DFT results

When tetragonal C1 Cr2 Pt1 W1 (space group P4/mmm) is calculated with TM, the magnetic moment is 0.00 μB/atom.
We ran rVV10 on triclinic C₂H₆N₁₀O₂ (space group P1̄) (at 2 GPa) (remark: without LO-TO splitting) and found that its highest zone-center phonon is 2978 cm-1.